Simulation summary

compound & symmetry & theory & result \\
\hline
GaCd$_2$AgSe$_4$ & Cm, monoclinic & r²SCAN+rVV10 & effective mass of electrons 0.08 m0 \\
GaIn$_2$Au$_6$ & P$\bar{3}$m1, trigonal & r²SCAN & CIE L* 79; CIELAB a* 5; CIE 1976 b* coordinate -4; C* (CIELAB color) 6 \\